Q: What does r2SCAN give for BaPdTe2 [I-4m2]?
A: The cell volume per atom is 31.1 Å^3/atom.

Q: What does r2SCAN give for Ti$_{2}$MoSi [P4$_{2}$/mmc]?
A: The cell volume per atom is 14.9 Å^3/atom.

Q: What does MACE-MPA-0 (machine-learned potential) give for CrMn$_{2}$Ru [Fm$\bar{3}$m]?
A: The cell volume per atom is 13.2 Å^3/atom.

Task: estimate the PET-OMAD-S (machine-learned potential) result for TaVSi2 [P2/m].
Answer: minimum optical phonon frequency ω$_{min}$ at the Γ point (imaginary modes negative) -106.9 cm^-1

Task: estimate the HSE06 result for AgInTe$_{2}$ [P$\bar{4}$m2].
Answer: calculated direct gap E$_{g}$,dir 0.669 eV
When AgInTe2 (I-42d) is measured, the smallest direct gap is 1.12 eV (300 K, absorption).

Task: estimate the PBEsol result for LiZn2AlS4 [I-42m].
Answer: Debye temperature Θ$_{D}$ from the average sound velocity 369.7 K

Task: estimate the r2SCAN result for CdGa$_{2}$Se$_{4}$ [P$\bar{4}$2m].
Answer: minimum optical phonon frequency ω$_{min}$ at the Γ point (imaginary modes negative) 59.65 cm^-1

Q: What does PBEsol give for quartz-type AlAsO$_{4}$?
A: The minimum optical phonon frequency ω$_{min}$ at the Γ point (imaginary modes negative) is 45.91 cm^-1.

Task: estimate the r2SCAN result for YZrInGa [P4mm].
Answer: cell volume per atom 22.1 Å^3/atom

Q: What does PET-OMAD-S (machine-learned potential) give for GaAl2N3 [P3m1] (at 1.5 GPa)?
A: The cell volume per atom is 10.7 Å^3/atom.

Task: estimate the PBEsol result for V$_{2}$Fe$_{3}$Al [P4/mmm].
Answer: total magnetic moment per atom 0.13 Bohr magnetons per atom

Q: What does PBEsol+D3(BJ) give for MgCd3S2Se2 [R3m]?
A: The calculated band gap is 0.76 eV.

Task: estimate the LDA result for PbGe$_{3}$Si$_{6}$ [Imm2] (remark: without LO-TO splitting).
Answer: highest Γ-point phonon frequency 481 cm^-1

Q: What does LDA (VWN) give for W$_{2}$Co [Fmmm]?
A: The DOS within ~0.2 eV of E$_{F}$ is 0.602 states/eV per atom and the Fermi velocity averaged over the Fermi surface is 4.500 10⁵ m/s.

Task: estimate the OFR2 result for Ta$_{3}$GaC [Cmcm].
Answer: DOS within ~0.2 eV of E$_{F}$ 0.379 states/eV per atom

Task: estimate the AM05 result for ordered GaP$_{0.8}$As$_{0.2}$ [R3m] (remark: doubtful).
Answer: conduction-band effective mass 0.19 m_0